Computed values

Crystal & Symmetry & Theory & Result \\
\hline
YRhGe3 & I4mm, tetragonal & r²SCAN & unscreened Drude plasma frequency ħω_p 4.07 eV; lowest plasmon energy ħω_pl 16.71 eV; Q_LSP (−ε′/ε″) at 633 nm 0.06; fraction of incident sunlight absorbed by an opaque specimen 42 %; visible light transmittance of a 10 nm film 20 %; width of the hyperbolic frequency range 0.00 eV \\
ZrVIr & Imma, orthorhombic & r²SCAN & unscreened Drude plasma frequency ħω_p 4.00 eV; lowest of the three principal unscreened plasma energies 3.55 eV; lowest plasmon energy ħω_pl 12.93 eV; fraction of incident sunlight absorbed by an opaque specimen 40 %; visible light transmittance of a 10 nm film 16 %; width of the hyperbolic frequency range 0.00 eV \\
Y2InSi & P21/m, monoclinic & r²SCAN & unscreened Drude plasma frequency ħω_p 3.23 eV; lowest of the three principal unscreened plasma energies 1.84 eV; lowest plasmon energy ħω_pl 13.46 eV; fraction of incident sunlight absorbed by an opaque specimen 54 %; visible light transmittance of a 10 nm film 32 %; width of the hyperbolic frequency range 0.00 eV \\
Ba3Zn2Bi4 & C2/m, monoclinic & r2SCAN+rVV10 & unscreened Drude plasma frequency ħω_p 2.23 eV; lowest of the three principal unscreened plasma energies 1.34 eV; lowest plasmon energy ħω_pl 9.97 eV; fraction of incident sunlight absorbed by an opaque specimen 55 %; visible light transmittance of a 10 nm film 26 %; width of the hyperbolic frequency range 0.00 eV \\
Ba3Zn2Ga9 & Immm, orthorhombic & r²SCAN & unscreened Drude plasma frequency ħω_p 3.76 eV; lowest of the three principal unscreened plasma energies 3.07 eV; lowest plasmon energy ħω_pl 11.84 eV; Q_LSP (−ε′/ε″) at 633 nm 0.28; fraction of incident sunlight absorbed by an opaque specimen 35 %; visible light transmittance of a 10 nm film 19 % \\
NbFe2Ni & P4/mmm & r²SCAN & unscreened Drude plasma frequency ħω_p 4.30 eV; lowest of the three principal unscreened plasma energies 4.22 eV; lowest plasmon energy ħω_pl 15.61 eV; fraction of incident sunlight absorbed by an opaque specimen 40 %; visible light transmittance of a 10 nm film 10 %; width of the hyperbolic frequency range 0.00 eV \\
LiCu6Al & P-6m2, hexagonal & r²SCAN & unscreened Drude plasma frequency ħω_p 7.06 eV; lowest of the three principal unscreened plasma energies 6.68 eV; lowest plasmon energy ħω_pl 12.31 eV; Q_LSP (−ε′/ε″) at 633 nm 1.8; fraction of incident sunlight absorbed by an opaque specimen 22 %; visible light transmittance of a 10 nm film 33 % \\
PrMg3 & Fm-3m, cubic & r²SCAN & unscreened Drude plasma frequency ħω_p 4.31 eV; lowest plasmon energy ħω_pl 11.07 eV; onset of interband transitions 0.45 eV; Q_LSP (−ε′/ε″) at 633 nm 0.05; fraction of incident sunlight absorbed by an opaque specimen 44 %; visible light transmittance of a 10 nm film 21 % \\
ZrIr2Zn & P4/mmm & r²SCAN & unscreened Drude plasma frequency ħω_p 3.64 eV; lowest of the three principal unscreened plasma energies 1.07 eV; lowest plasmon energy ħω_pl 13.93 eV; fraction of incident sunlight absorbed by an opaque specimen 46 %; visible light transmittance of a 10 nm film 17 %; width of the hyperbolic frequency range 0.13 eV \\
Mg4PdCu & I422 & r²SCAN & unscreened Drude plasma frequency ħω_p 6.68 eV; lowest of the three principal unscreened plasma energies 6.17 eV; lowest plasmon energy ħω_pl 10.00 eV; Q_LSP (−ε′/ε″) at 633 nm 1.6; fraction of incident sunlight absorbed by an opaque specimen 19 %; visible light transmittance of a 10 nm film 31 % \\
ZrPdAgZn & F-43m, cubic & r²SCAN & unscreened Drude plasma frequency ħω_p 4.54 eV; lowest plasmon energy ħω_pl 12.34 eV; fraction of incident sunlight absorbed by an opaque specimen 43 %; visible light transmittance of a 10 nm film 35 %; average imaginary part of the interband relative permittivity (800–2500 nm) 34 \\
Sr2MgIn & P4/mmm, tetragonal & r²SCAN & unscreened Drude plasma frequency ħω_p 3.48 eV; lowest of the three principal unscreened plasma energies 2.67 eV; lowest plasmon energy ħω_pl 9.90 eV; Q_LSP (−ε′/ε″) at 633 nm 0.37; fraction of incident sunlight absorbed by an opaque specimen 36 %; visible light transmittance of a 10 nm film 30 % \\
Nb12AuAl3 & Pmmm, orthorhombic & r²SCAN & unscreened Drude plasma frequency ħω_p 2.94 eV; lowest of the three principal unscreened plasma energies 2.66 eV; lowest plasmon energy ħω_pl 18.78 eV; Q_LSP (−ε′/ε″) at 633 nm 0.26; fraction of incident sunlight absorbed by an opaque specimen 35 %; visible light transmittance of a 10 nm film 18 % \\
LaCu11Ga & C2/m, monoclinic & r²SCAN & unscreened Drude plasma frequency ħω_p 4.36 eV; lowest of the three principal unscreened plasma energies 3.59 eV; lowest plasmon energy ħω_pl 12.41 eV; Q_LSP (−ε′/ε″) at 633 nm 0.81; fraction of incident sunlight absorbed by an opaque specimen 30 %; visible light transmittance of a 10 nm film 30 % \\
CaNiAl9 & P63/mmc, hexagonal & r²SCAN & unscreened Drude plasma frequency ħω_p 4.73 eV; lowest of the three principal unscreened plasma energies 4.57 eV; lowest plasmon energy ħω_pl 15.15 eV; Q_LSP (−ε′/ε″) at 633 nm 0.35; fraction of incident sunlight absorbed by an opaque specimen 29 %; visible light transmittance of a 10 nm film 11 % \\
Mg2Pd3In & P-3m1, trigonal & r²SCAN & unscreened Drude plasma frequency ħω_p 6.87 eV; lowest of the three principal unscreened plasma energies 6.48 eV; lowest plasmon energy ħω_pl 11.82 eV; Q_LSP (−ε′/ε″) at 633 nm 1.8; fraction of incident sunlight absorbed by an opaque specimen 24 %; visible light transmittance of a 10 nm film 55 % \\
GaAl & C2/m, monoclinic & r²SCAN & unscreened Drude plasma frequency ħω_p 13.02 eV; lowest of the three principal unscreened plasma energies 12.75 eV; lowest plasmon energy ħω_pl 14.69 eV; Q_LSP (−ε′/ε″) at 633 nm 3.7; fraction of incident sunlight absorbed by an opaque specimen 7 %; visible light transmittance of a 10 nm film 8 % \\
La3SbSe2 & Immm, orthorhombic & r2SCAN+rVV10 & unscreened Drude plasma frequency ħω_p 4.38 eV; lowest of the three principal unscreened plasma energies 4.17 eV; lowest plasmon energy ħω_pl 1.51 eV; transparency window width above the plasmon energy 0.00 eV; fraction of incident sunlight absorbed by an opaque specimen 58 %; visible light transmittance of a 10 nm film 60 % \\
Sc2CoNi & P4/mmm & r²SCAN & unscreened Drude plasma frequency ħω_p 5.26 eV; lowest of the three principal unscreened plasma energies 5.01 eV; lowest plasmon energy ħω_pl 13.58 eV; fraction of incident sunlight absorbed by an opaque specimen 48 %; visible light transmittance of a 10 nm film 33 %; width of the hyperbolic frequency range 0.00 eV \\
Na2Pd3Si & R-3m & r²SCAN & unscreened Drude plasma frequency ħω_p 4.80 eV; lowest of the three principal unscreened plasma energies 4.09 eV; lowest plasmon energy ħω_pl 8.09 eV; fraction of incident sunlight absorbed by an opaque specimen 45 %; visible light transmittance of a 10 nm film 31 %; width of the hyperbolic frequency range 0.00 eV \\
Y2MgSnC & P4/mmm, tetragonal & r²SCAN & unscreened Drude plasma frequency ħω_p 1.91 eV; lowest of the three principal unscreened plasma energies 1.81 eV; lowest plasmon energy ħω_pl 12.27 eV; fraction of incident sunlight absorbed by an opaque specimen 55 %; visible light transmittance of a 10 nm film 25 %; width of the hyperbolic frequency range 0.00 eV \\
Y4RhGa12 & Im-3m, cubic & r²SCAN & unscreened Drude plasma frequency ħω_p 4.06 eV; lowest plasmon energy ħω_pl 14.46 eV; Q_LSP (−ε′/ε″) at 633 nm 0.20; fraction of incident sunlight absorbed by an opaque specimen 36 %; visible light transmittance of a 10 nm film 19 %; average imaginary part of the interband relative permittivity (800–2500 nm) 54 \\
Sc2Rh2Ga & Immm, orthorhombic & r²SCAN & unscreened Drude plasma frequency ħω_p 4.07 eV; lowest of the three principal unscreened plasma energies 2.95 eV; lowest plasmon energy ħω_pl 12.18 eV; fraction of incident sunlight absorbed by an opaque specimen 45 %; visible light transmittance of a 10 nm film 30 %; width of the hyperbolic frequency range 0.00 eV \\
IrZnIn4 & I4/mcm, tetragonal & r²SCAN & unscreened Drude plasma frequency ħω_p 4.20 eV; lowest of the three principal unscreened plasma energies 4.02 eV; lowest plasmon energy ħω_pl 12.97 eV; fraction of incident sunlight absorbed by an opaque specimen 40 %; visible light transmittance of a 10 nm film 22 %; width of the hyperbolic frequency range 0.00 eV \\
Sr2Ru3B5 & C2, monoclinic & r²SCAN & unscreened Drude plasma frequency ħω_p 2.57 eV; lowest of the three principal unscreened plasma energies 1.80 eV; lowest plasmon energy ħω_pl 16.19 eV; fraction of incident sunlight absorbed by an opaque specimen 56 %; visible light transmittance of a 10 nm film 32 %; width of the hyperbolic frequency range 0.00 eV \\
Sc8C3NS3 & R-3m, rhombohedral & r²SCAN & unscreened Drude plasma frequency ħω_p 2.58 eV; lowest of the three principal unscreened plasma energies 2.26 eV; lowest plasmon energy ħω_pl 13.16 eV; fraction of incident sunlight absorbed by an opaque specimen 66 %; visible light transmittance of a 10 nm film 44 %; width of the hyperbolic frequency range 0.00 eV \\
Ba2RhZrO6 & Fm-3m, cubic & r²SCAN & unscreened Drude plasma frequency ħω_p 1.78 eV; lowest plasmon energy ħω_pl 0.83 eV; transparency window width above the plasmon energy 1.03 eV; fraction of incident sunlight absorbed by an opaque specimen 81 %; visible light transmittance of a 10 nm film 82 %; average imaginary part of the interband relative permittivity (800–2500 nm) 0.17 \\
La2Ni3GaSn4 & P-4m2, tetragonal & r²SCAN & unscreened Drude plasma frequency ħω_p 4.11 eV; lowest of the three principal unscreened plasma energies 2.63 eV; lowest plasmon energy ħω_pl 13.85 eV; fraction of incident sunlight absorbed by an opaque specimen 46 %; visible light transmittance of a 10 nm film 29 %; width of the hyperbolic frequency range 0.00 eV \\
MgFeRh2C & P4/mmm & r²SCAN & unscreened Drude plasma frequency ħω_p 2.44 eV; lowest of the three principal unscreened plasma energies 2.10 eV; lowest plasmon energy ħω_pl 16.15 eV; fraction of incident sunlight absorbed by an opaque specimen 46 %; visible light transmittance of a 10 nm film 24 %; width of the hyperbolic frequency range 0.00 eV \\
YCu2Se3 & C2/m, monoclinic & r²SCAN & unscreened Drude plasma frequency ħω_p 2.03 eV; lowest of the three principal unscreened plasma energies 1.34 eV; lowest plasmon energy ħω_pl 16.32 eV; fraction of incident sunlight absorbed by an opaque specimen 72 %; visible light transmittance of a 10 nm film 72 %; width of the hyperbolic frequency range 0.00 eV \\
rocksalt dysprosium monoselenide & - & r²SCAN & unscreened Drude plasma frequency ħω_p 6.68 eV; lowest plasmon energy ħω_pl 2.82 eV; transparency window width above the plasmon energy 0.00 eV; Q_LSP (−ε′/ε″) at 633 nm 3.0; fraction of incident sunlight absorbed by an opaque specimen 27 %; visible light transmittance of a 10 nm film 78 % \\
HfZnGe & I4/mmm & r²SCAN & unscreened Drude plasma frequency ħω_p 4.56 eV; lowest of the three principal unscreened plasma energies 3.20 eV; lowest plasmon energy ħω_pl 17.19 eV; fraction of incident sunlight absorbed by an opaque specimen 47 %; visible light transmittance of a 10 nm film 24 %; width of the hyperbolic frequency range 0.00 eV \\